First-principles data

alpha-MoO3, argon interstitial (Ar_i); DD-RSH-CAM (remark: a lower state may be missing; the carriers may be the host's own; a charge may not be stable; the guest may have taken a host atom's site; a further charge may be stable; this method missed its lab check); minimum stable charge q_min -1 e
ordered Ga0.875Al0.125As (F-43m), boron interstitial (B_i), alloy with ordered site occupancies; DD-RSH-CAM (remark: a lower state may be missing; this method missed its lab check); minimum stable charge q_min -1 e
α-TeO2, Au on Te's site; HSE06 (remark: a further charge may be stable; the carriers may be the host's own; a charge may not be stable); minimum stable charge q_min -5 e
ordered Ga0.75Al0.25P (P-43m), substitutional cobalt on the aluminum site (Co_Al), alloy with ordered site occupancies; r2SCAN with HSE06 band edges (remark: a charge may not be stable; this method missed its lab check); minimum stable charge q_min -2 e
cubic Dy$_2$O$_3$, Au atom occupying a Dy lattice site, 24d site, 6-fold O coordination, mean distance 2.28 Å; HSE06 (remark: a charge may not be stable; a further charge may be stable); minimum stable charge q_min -4 e